amorphous InGaZnO4 quenched at 3 K/ps, hydroxyl's H at interstitial H (charge -1; with two electrons trapped on metals)
functional: HSE06 on r2SCAN geometries
remark: such values missed their lab check, which had only other elements; a learned potential made the glass; some sites may ionize in a larger cell; some sites aren't minima in HSE06; most sites include a lasting rearrangement of the glass; most sites are probably less stable than at charge +1
absolute ²H quadrupole coupling constant C_Q, averaged over 33 sites: 0.237 MHz
smallest ²H NMR quadrupolar coupling magnitude C_Q in a set of 33 sites: 0.136 MHz
max abs(C_Q) for ²H over 33 sites: 0.313 MHz
1σ scatter of absolute ²H C_Q values over 33 sites: 0.050 MHz
²H nuclear quadrupole coupling constant C_Q for H on O coordinated to 1 Ga and 1 Zn (mean absolute value, 4 sites): 0.217 MHz
²H nuclear quadrupole coupling constant C_Q for H on O coordinated to 2 In and 1 Zn (mean absolute value, 4 sites): 0.242 MHz